First-principles data

CNH₂* → NH₂* + C* on Si-terminated CoSi₂(111) by harmonic transition-state theory on RPBE//rev-vdW-DF2 (remark: the surface itself rearranges) → log10 of the reverse rate constant in s⁻¹ at 300 °C, per site at unit coverages 4.2
a Ga dangling bond (backed by three N) near the interface of SiO2 on the polar faces of GaN, 0.7 Å into the GaN from interface 1, the Ga face, (0001), of GaN against SiO2, total charge 0, reaction: Ga-H + H2O → Ga-OH + H2 by RPBE (remark: one path at one site in one model; an end point may not be fully relaxed; more than one step, with one saddle converged; the path dips below its end; not checked against measurements) → activation energy for the reverse reaction, Ea,r 0.50 eV
monoclinic (P21/c) Hf0.5Zr0.5O2 with Ca on 9.38% of the cation sites and compensating vacancies on 4.69% of the O sites, stress-free, one quasi-random Zr15Hf14Ca3O61 cell by HSE06 (remark: not checked against measurements) → calculated electronic band gap (counting any defect levels) 5.30 eV
Ruddlesden-Popper form of Sr₄Ti₃O₁₀, +0.5% biaxially strained (001) film, I4/mmm structure, axes as in the high-symmetry RP parent cell, a ≤ b by PBEsol on r²SCAN+rVV10 geometries (remark: not checked against measurements) → ⟨Z*aa⟩ of Sr 2.46 e, average Born dynamical charge of Sr along b 2.46 e, mean Z*cc(Sr) 2.67 e, ⟨Z*aa⟩ of Ti 7.09 e, average Born dynamical charge of Ti along b 7.09 e, mean Z*cc(Ti) 6.26 e
the aqueous cleavage of the B-O bond of B(OH)2-OB(OH)2 (a cluster model of B2O3) by acid hydrolysis with H3O⁺, 3 further explicit waters, etchant at 1 mol/L, associative path by DLPNO-CCSD(T)/CBS//B3LYP-D4 plus ωB97M-V/SMD solvation (remark: this method missed its lab check; probably too high, as the hydronium must stay beside the bond) → free energy of the pre-reaction complex with respect to the isolated reactants at 25 °C 29.9 kJ/mol, ΔG_TS1 relative to the sum of the isolated reactants (B–O bond making, T = 25 °C) 69.3 kJ/mol, free energy of intermediate 1 (adduct) at 25 °C with respect to the separated reactants 58.7 kJ/mol, ΔG‡(TS2, H transfer) measured from the separated reactants at 25 °C 64.9 kJ/mol, second-intermediate free energy referenced to the free reactants (adduct, 25 °C) 63.5 kJ/mol, Gibbs free energy change from the isolated reactants to the third transition state (coupled B-O cleavage and H transfer) at 25 °C 67.9 kJ/mol
pristine (0001) face of the α polymorph of Al₂O₃, ordered monolayer of the thiol C12H23F3S (R-SH → RS* + H*, R = 12,12,12-trifluorododecyl, H* on a surface anion), 3.41 molecules/nm², 2 per cell by optB88-vdW on rev-vdW-DF2 geometries (remark: this kind of calculation missed its lab check; such changes were mostly too negative) → work function change upon coating (vacuum level shift, no band bending) 2.33 eV
gas-phase reaction SiF3(NHEt) → SiHF3 + HN=CHMe by CCSD(T)//PBE0-D3(BJ) (remark: not checked against measurements) → enthalpy of reaction at 298 K 161.3 kJ/mol
amorphous In2O3, O atom (bonded to 4 In at 2.11 to 2.36 Å), defect-free, quenched sample 1 by r²SCAN with semicore states (remark: such values missed their lab check; a learned potential made the glass) → ¹⁷O quadrupolar coupling constant C_Q 3.23 MHz
isolated neutral In–Tl diatomic system, spin-polarized (unrestricted), lowest state found by scalar-relativistic r²SCAN → 2M_S at R = 0.9 Å 0.00, 2M_S at R = 1 Å 0.00, 2M_S at R = 1.1 Å 0.00, 2M_S at R = 1.2 Å 2, 2M_S at R = 1.3 Å 2, 2M_S at R = 1.4 Å 2
hydrolysis of the Si–H bond of Si(OH)₃-H in water, associative mechanism, in pure water, 3 extra water molecules treated explicitly by ωB97M-V/C-PCM//B3LYP-D4 (remark: this method missed its lab check; the change with temperature is unreliable) → common logarithm of the transition-state theory (TST) rate per bond per second in pure water at 80 °C -4.7, common logarithm of the transition-state theory (TST) rate per bond per second in pure water at 160 °C -3.0
SiO₂(101) surface (α-cristobalite) bearing 4.9 OH/nm² as single silanols, reaction O-Hf(C5H5)(NMe2)2* + H2O + H2O → O-Hf(C5H5)(NMe2)(OH)* + HNMe2 + H2O (co-reactant's ligand exchange; following O-H* + HfCp(NMe2)3 → O-Hf(C5H5)(NMe2)2* + HNMe2; the grafted Hf is bonded to one O of the surface), in-plane supercell area 1.63 nm² by r²SCAN+rVV10 → ΔZPE‡ (transition state minus adsorbed state) -0.06 eV, zero-point energy correction to the transition-state energy relative to the separated reactants 0.10 eV, zero-point correction to the co-adsorption energy of both molecules before reaction 0.17 eV, ZPE correction to the reaction energy, separated reactants → separated products 0.04 eV
diamond cubic silicon (Fd3̄m), (Hᵢ + C_{Si}) complex, M_tot = 1 μ_B at q = 0, M_tot = 0 μ_B at q = -1 by DD-r²SCAN + one-dimensional multiphonon theory with HSE06 coupling (remark: such values missed their lab check badly, and real capture can be far faster) → direct multiphonon electron capture cross-section at 300 K, charge state 0 3.1e-14 cm²
twin boundary on (123) in the C54 phase of TiSi₂, conventional cell with a the shortest and c the longest edge by r²SCAN (remark: a lower structure may exist) → radius of the largest empty sphere, measured to the nearest atom center 2.51 Å
wurtzite gallium nitride, point defect Ru_{Ga}, global-minimum configuration found for each charge state by r²SCAN (remark: not checked against measurements) → (+/0) charge transition level above the VBM 2.01 eV, shift per unit pressure of the (+1/0) defect level measured from the valence band edge, ET − EV 3 meV/GPa, pressure coefficient of the depth of the (+1/0) charge transition level below the conduction band edge 33 meV/GPa
AlNiHf (P6̄2m), structure optimized with r2SCAN by LAK + Boltzmann transport with a constant mean free path (remark: the same calculation in r2SCAN missed its lab check; so anisotropic that a polycrystal's value can lie far from the mean) → apparent Hall density at T = 295 K based on the magnitude of the average RH 0.167 ×10²² cm⁻³
Ir(111), with a quarter layer of O in fcc hollows (2×2), Cl atom (bonded to W, and to Ir of the surface; one of 2 alike) of intact adsorbed WCl5, coverage 0.98 per nm² by RPBE ΔSCF on r²SCAN+rVV10 geometries (remark: its lab check passed, but had no case like this; a bond of the surface opens) → EB(Cl 2p3/2) (EF = 0, calibrated to one experimental line) 198.32 eV
vacancy-compensated Sc-doped Pca2₁ Hf₀.₅Zr₀.₅O₂, Sc on 12.5% of cation sites and vacancies on 3.12% of O sites, coherently strained (001) film, 0% biaxial, disorder represented by one Hf₁₄Zr₁₄Sc₄O₆₂ quasirandom cell, single ferroelectric domain, 1-axis long, 3-axis parallel to the fluorite-referenced polarization by r²SCAN (remark: not checked against measurements; functionals disagree widely) → 33 component of the piezoelectric stress tensor e -0.57 C/m2
wurtzite InN (P63mc), Sb on In's site, charge +2 by r²SCAN → antimony–nitrogen distance for the 4 closest nitrogen neighbors 2.03 Å, stretching force constant between antimony and each of its 4 nearest nitrogen atoms 12.0 eV/Å²
parallel bilayer of CdI2-type PbCl2 on InSe in AbbA BcA stacking, bottom-up stacking notation, uppercase anions, strained into a commensurate 1×1 cell by HSE06-D3(BJ) on r²SCAN+rVV10 geometries (remark: not checked against measurements) → electrostatic potential difference (vacuum above minus vacuum below) 84.4 mV
isolated neutral Be–Tc diatomic system, lowest potential curve found, separated-atom asymptote set to zero by scalar-relativistic PBE0 (remark: not checked against measurements) → energy relative to the separated atoms at R = 0.35 Å 1027.9 eV, energy relative to the separated atoms at R = 0.4 Å 723.1 eV, energy relative to the separated atoms at R = 0.45 Å 520.7 eV, energy relative to the separated atoms at R = 0.5 Å 383.7 eV, energy relative to the separated atoms at R = 0.6 Å 221.0 eV, energy relative to the separated atoms at R = 0.7 Å 132.9 eV
gaseous HfCl3(NC4H8)⁻, doublet, anion of: trichloro(pyrrolidino)hafnium by ωB97X-D3(BJ) → shortest center-to-ligand Hf-Cl distance 2.438 Å, maximum centre-to-ligand Hf–Cl distance 2.452 Å, Hf–N distance 2.039 Å, smallest chlorine–hafnium–chlorine angle 97 °, maximum bond angle θ(Cl-Hf-Cl) 140 °, minimum Cl-Hf-N angle 96 °
aluminum arsenide (AlAs) (F4̄3m), 90° Shockley partials, Burgers vector 1/6⟨112⟩, line along ⟨110⟩, glide plane (111), core structure: glide set, with the double-period reconstruction, dipole array with cores 20 Å apart by r²SCAN (remark: not checked against measurements) → dislocation core energy per unit length (core radius rc = b), average of the Al and As cores 0.279 eV/Å, average line energy of the Al- and As-terminated dislocation cores, sum of core, elastic strain and fault terms 0.624 eV/Å, elastic energy prefactor Kb²/(4π) of the dislocation line 0.161 eV/Å, excess volume per unit length, mean of the Al and As cores 0.3 Å³/Å
low-density amorphous structure of InGaZnO₄ at 4.75 grams per cubic centimetre, In atom (bonded to 5 O; 2.76 Å from the defect) at interstitial H (charge +1; as a hydroxyl; nearest metals In at 2.6 Å, In at 2.6 Å, Zn at 2.8 Å, In at 2.8 Å and Zn at 3.0 Å) by r²SCAN (remark: not checked against measurements; a learned potential made the glass; without the cell's charged background, about 0.2 eV higher per unit of positive charge; with the core hole its sign may differ) → initial-state ΔBE(In 1s) vs. the In mean in the defect-free film -0.16 eV, initial-state In 1s core-level shift (CLS) from the same atom's binding energy in the pristine structure 0.13 eV
4H-silicon carbide (P6₃mc), point defect F_{C}, 4H polytype, charge +2, spin 1/2, on the quasi-cubic site of C, about Cs symmetry, nucleus: Si with 4 C at 1.87 to 1.89 Å, 3.08 Å from the atom with the most spin by r²SCAN on HSE06 geometries (remark: this charge is never the stable one) → spin-up minus spin-down electron count in the atom's Voronoi cell 0.009 electrons
rhodium cluster (n = 6) on a bare TiN(111) substrate with an titanium-terminated surface, most stable 3D or vertical isomer by PBEsol (remark: the slab's magnetism may be an artefact) → closest Rh···Rh contact within the cluster 2.52 Å, shortest distance to a surface Ti atom 2.35 Å, Bader charge transfer from the cluster to the support (positive when the cluster loses electrons) -4.34 e, net Hirshfeld spin moment of the cluster 0.0 Bohr magnetons, cluster–support adhesion energy, E_adh (gas-phase cluster fixed in the adsorbed geometry as reference, positive for binding) 23.26 eV
thiophene adsorbed on Ru(0001), with a quarter layer of O in hcp hollows (2×2), molecular adsorbate, areal density 0.99 nm⁻² by r²SCAN+rVV10 (remark: not checked against measurements; partly dissociated, with a bond stretched by over 18%; a bond of the surface opens) → binding energy to the surface (negative if bound) -1.74 eV
a-HfO₂ (6.7 OH/nm²), reaction [C2H2N3]* + Hf(NMe2)4 → NMe2* + [C2H2N3]Hf(NMe2)3* (Hf(NMe2)4 = tetrakis(dimethylamido)hafnium) at a full inhibitor layer of 1,2,4-triazole (bound by triazole + OH* → C2H2N3* + H2O; 4.2 per nm²), in-plane cell area 1.19 nm² by HSE06-D3(BJ)//r²SCAN+rVV10 (remark: not checked against measurements; one patch of a glass that a learned potential made) → energy of the adsorbed products relative to the separated reactants -1.08 eV
amorphous Ga₂O₃ (a-Ga₂O₃), hydroxyl's O at interstitial H (charge +1) by LAK with a full core hole on r²SCAN geometries (remark: such values missed their lab check; a learned potential made the glass; some sites include a lasting rearrangement of the glass) → 16-site average of the O K-edge NEXAFS centroid shift with respect to the same atom in the defect-free cell 0.86 eV, defect-induced shift of the O K-edge XAS centroid for the same atom (lowest of 16 sites) 0.26 eV, highest value over 16 sites of the oxygen K-edge X-ray absorption centroid shift, referenced to the same atom without the defect 1.32 eV, SD (1σ) of the shift in O K-edge XANES centroid energy over 16 sites 0.30 eV
an isolated pair of neutral Re and Bi atoms, lowest electronic state found, relative to the separate atoms by scalar-relativistic CCSD(T) (remark: not checked against measurements) → energy relative to the separated atoms at R = 1 Å 371.2 eV, energy relative to the separated atoms at R = 1.1 Å 240.1 eV
Cu adatom on Al/Cu-terminated θ-CuAl2(101), topmost atoms moved to the most favorable positions found, as-cut periodicity retained by r²SCAN (remark: not checked against measurements; its lowest form is Cu on Al's site plus Al adatom; a lower path may exist; this form of the face wouldn't be stable in equilibrium; the path runs obliquely to this direction) → harmonic TST attempt frequency for the hop across [1̄1̄1] 11 THz, imaginary frequency of the transition state across [1̄1̄1] (absolute value) 1.0 THz
S in place of one Co atom 3.0 Å below the Co/Si-terminated CoSi(100) surface, S relaxes off the site by rev-vdW-DF2 (remark: this method missed its lab check on pure metals; the clean slab may be magnetic) → E_sub (S vs. H₂S(g) − H₂(g), Co vs. FM solid Co) 3.26 eV
clean (111) facet of Cu, reaction RuO4 → RuO3* + O* at a full inhibitor layer of pyridine (bound by pyridine → C5H4N* + ½ H2; 4.7 per nm²), less one molecule per cell,, in-plane cell area 1.48 nm² by r²SCAN+rVV10 (remark: not checked against measurements) → energy of the transition state with respect to the separated reactants -3.29 eV, ΔE‡ (from the adsorbed state) 0.34 eV, inhibitor-induced shift in transition-state energy (inhibited minus uninhibited surface, each at its best site) -0.48 eV, energy of the adsorbed products relative to the separated reactants -3.50 eV